Computed values

CCSD(T)//ωB97X-D3(BJ) predicts that the RhH2 + H channel of gas-phase RhH3 dissociation (remark: not checked against measurements) has a D_0 of 2.95 eV.
ωB97M-V//ωB97X-D3(BJ) gives the gas-phase dissociation Mo(CO)5(PMe3) → Mo(CO)4(PMe3) + CO (remark: not checked against measurements) a D_0 of 1.63 eV.
r2SCAN-D4//ωB97X-D3(BJ) predicts that the gas-phase dissociation Zr(NH2)3(NMe2) → Zr(NH2)3 + NMe2 (remark: not checked against measurements) has a D_0 of 3.48 eV.
ωB97M-V//ωB97X-D3(BJ) gives the gas-phase dissociation Al(C5Me5)Me → Al(C5Me5) + CH3 (remark: not checked against measurements) a D_0 of 1.01 eV.
PBE0-D3(BJ)//ωB97X-D3(BJ) gives the gas-phase dissociation TeCl(OEt) → TeCl + OEt (remark: not checked against measurements; a structure keeps a stray imaginary mode) a D_0 of 2.07 eV.
r2SCAN-D4//ωB97X-D3(BJ) predicts that the gas-phase dissociation RuCl2 → RuCl + Cl (remark: not checked against measurements) has a D_0 of 4.22 eV.
PBE0-D3(BJ)//ωB97X-D3(BJ) predicts that the Ni(CO)2 + CO dissociation channel of the isolated Ni(CO)3 molecule (remark: not checked against measurements) has a D_0 of 1.45 eV.
PBE0-D3(BJ)//ωB97X-D3(BJ) predicts that the SnCl(OH) + Cl channel of gas-phase SnCl2(OH) dissociation (remark: not checked against measurements) has a D_0 of 1.85 eV.